DFT results

With r²SCAN+rVV10, we obtain for Co_2/bixbyite-In2O3(111) (bare) (lowest form found, including any reaction with the surface) (remark: it reacts with the surface, and a lower structure may well be missing) a shortest Co-Co distance within the cluster of 2.43 Å, a shortest distance to a surface O atom of 1.81 Å, a net Bader charge on the cluster of 1.45 e, a net Hirshfeld spin moment on the cluster of 3.9 μB and an adhesion energy against the free cluster frozen in this shape (positive if bound) of 5.18 eV. Calculations on an adsorbed cobalt cluster of 2 atoms on clean monoclinic WO3(001) (lowest flat-lying form) with r²SCAN+rVV10 (remark: an atom lies within the surface) yield a shortest Co-Co distance within the cluster of 2.53 Å, a shortest distance to a surface O atom of 1.90 Å, a net Bader charge on the cluster of 1.79 e, a net Hirshfeld spin moment on the cluster of 4.0 μB and an adhesion energy against the free cluster frozen in this shape (positive if bound) of 5.77 eV.